First-principles data

According to r²SCAN+rVV10, trigonal ScBeAsS (space group P3m1) (temperature: 300, grain: 20) has a max. principal κL (300 K, BTE, r2SCAN) of 19.33 W/mK, an average lattice thermal conductivity κL at 300 K without isotope scattering (Boltzmann transport equation, r2SCAN) of 18.60 W/mK, a τ_4ph⁻¹/τ_tot⁻¹ for heat-carrying modes (r2SCAN-BTE, T = 300 K) of 6.4 %, a MFP below which phonons contribute 50% of κ_lat at 300 K (r²SCAN, BTE) of 65.4 nm, a κL along a at 300 K (BTE, r2SCAN) of 19.33 W/mK and a r2SCAN lattice thermal conductivity κL in the b direction at 300 K from the phonon Boltzmann equation of 19.33 W/mK.
According to DFT (r2SCAN), cubic Sc8Tc4Cu3Au (space group Pm-3m) has a calculated density of 6.96 g/cm^3, an energy relative to competing phases of 47 meV/atom, an atomisation energy per atom of 4.84 eV/atom and a DOS at EF of 0.37 per eV per atom.
At the hybrid DFT (HSE06) level, rhombohedral Li6VSe4Br3 (space group R3) (temperature: 300) shows a component of the lattice thermal conductivity tensor along c at 300 K (DFT-HSE06, BTE) of 2.21 W/mK.
At the r²SCAN, from the optical spectrum level, trigonal Ta2CS2 (space group P-3m1) shows a conduction-electron plasma energy of 4.17 eV.
At the Boltzmann equation in PET-MAD, on a structure that the potential relaxed and DFT didn't level, orthorhombic InS (space group Pnnm) (temperature: 300) shows an isotropic average of the lattice thermal conductivity κl at 300 K from MLP-based BTE calculations of 7.03 W/mK, a lattice thermal conductivity along the most conductive direction at 300 K from the Boltzmann transport equation with a machine-learned potential of 10.44 W/mK, a lowest directional lattice thermal conductivity at 300 K from the Boltzmann transport equation with a machine-learning interatomic potential of 3.55 W/mK, a MLIP-based Boltzmann-transport lattice thermal conductivity anisotropy (highest/lowest direction) at 300 K of 2.94, an average lattice thermal conductivity without isotope scattering at 300 K from the Boltzmann transport equation with a machine-learned interatomic potential of 7.05 W/mK and an average fractional linewidth Γ/ω at T = 300 K from the phonon BTE with an ML potential of 1.47 %.
According to DFT (r2SCAN), a (11-1) slab of monoclinic Be2AlF7 (space group C2) has a surface energy of 0.9 J/m².
According to DFT (r2SCAN), rhombohedral Ti7N6 (space group R-3) has a mean atomic volume of 10 Å³/atom.
At the DFT (r2SCAN) level, monoclinic Nd7Ru8O24 (space group Pm) shows a calculated density of 7.60 g/cm^3, an energy relative to competing phases of 61 meV/atom and a DOS at EF of 0.28 per eV per atom.
At the r²SCAN+U level, trigonal Ni2Cr2Ge2O9 (space group P-3c1) shows a K0 of 233 GPa.
According to r²SCAN+rVV10, orthorhombic K2NaAlBi2 (space group Ibam) has a mean atomic volume of 34 Å³/atom.
According to r²SCAN+rVV10, a (20-1) slab of monoclinic Cs3TaSb8 (space group C2) has a surface energy of 0.2 J/m².
At the DFT (r2SCAN) level, Fe2TaSi (space group Fm-3m) shows a K0 of 222 GPa.